{"formula": "Ba2Sr3As3", "sg": "P6_3/mcm, hexagonal", "xc": "r²SCAN+rVV10", "electronic DOS at the Fermi energy [per eV per atom]": 0.096}
{"formula": "manganese selenogallate (MnGa2Se4)", "sg": "I-42m, tetragonal", "xc": "r²SCAN", "barycentre of the filled part of the Se 4p band referenced to the valence band edge Ev [eV]": -2.64}
{"formula": "Ni3Ge2", "sg": "Pmma, orthorhombic", "xc": "r²SCAN", "Ni 3d contribution to N(EF) in states per eV per Ni atom": 0.60, "Ge 4s contribution to N(EF) in states per eV per Ge atom": 0.036, "Ge 4p contribution to N(EF) in states per eV per Ge atom": 0.31}
{"formula": "ScCo4B4", "sg": "P4_2/nmc, tetragonal", "xc": "r²SCAN", "largest local spin moment inside an integration sphere [Bohr magnetons]": 0.59}
{"formula": "Cs5PdAs2", "sg": "P6_3/mmc, hexagonal", "xc": "HSE06", "calculated band gap in one spin channel [eV]": 0.93}
{"formula": "nickel(II) metavanadate (NiV2O6)", "sg": "P-31m, trigonal", "xc": "r²SCAN+U", "V quadrupolar coupling magnitude [MHz]": 0.693, "highest V NQR frequency [MHz]": 0.149, "EFG tensor eigenvalue Vzz for O [×10²¹ V/m²]": 3.14, "O quadrupolar asymmetry parameter ηQ": 0.45, "O quadrupolar coupling magnitude [MHz]": 1.94, "highest O NQR frequency [MHz]": 0.561}
{"formula": "Sr2Rh4Ge3Sb", "sg": "P-4m2, tetragonal", "xc": "r²SCAN", "DOS at the Fermi level (SOC included) [per eV per atom]": 0.48}
{"formula": "ScNiB4", "sg": "Pbam", "xc": "r²SCAN", "elastic modulus c11 [GPa]": 502, "elastic modulus c12 [GPa]": 149, "elastic modulus c13 [GPa]": 77.9, "elastic modulus c22 [GPa]": 505, "elastic modulus c23 [GPa]": 84.1, "elastic modulus c33 [GPa]": 387}
{"formula": "CePu2O4", "sg": "Fd-3m, cubic", "xc": "r²SCAN+U", "average Bader volume of Ce [Å³]": 24.6, "average Bader volume of Pu [Å³]": 19.2, "average Bader volume of O [Å³]": 15.8}
{"formula": "Ca3LaZn8", "sg": "R3m", "xc": "r²SCAN", "EFG tensor eigenvalue Vzz for La [×10²¹ V/m²]": -1.60, "La quadrupolar asymmetry parameter ηQ": 0.00, "La quadrupolar coupling magnitude [MHz]": 7.97, "highest La NQR frequency [MHz]": 1.71}
{"formula": "Rh4Si3As", "sg": "Pm", "xc": "r²SCAN", "unscreened Drude plasma frequency ħω_p [eV]": 3.41, "unscreened plasma energy (minimum over polarisation directions) [eV]": 1.66, "lowest plasmon frequency [eV]": 20.95, "absorptance averaged over the solar spectrum in the opaque limit [%]": 54, "visible transmittance T_vis at a film thickness of 10 nm [%]": 22, "width of the hyperbolic region [eV]": 0.48}
{"formula": "La3Zn2Ge4", "sg": "C2/m, monoclinic", "xc": "r²SCAN", "real relative permittivity (n² − k²) at 633 nm": 5.0, "imaginary part of the dielectric constant at a wavelength of 633 nm": 21}